Computed values

An O atom (bonded to 2 In, 1 Ga and 1 Zn; to 1 In, 1 Ga and 1 Zn without the defect; 2.64 Å from the defect) at an O vacancy holding one H (charge +1; as H on metal; the missing O was bonded to 2 In and 1 Ga; nearest metals Ga at 2.0 Å, In at 2.1 Å, In at 2.7 Å, Ga at 3.0 Å and Zn at 3.3 Å) in amorphous InGaZnO4 with a low mass density of 5.53 g cm⁻³ was studied in r2SCAN (remark: such values missed their lab check; a learned potential made the glass), where its quadrupole coupling C_Q of ¹⁷O equals -2.59 MHz and its field-gradient asymmetry η equals 0.13.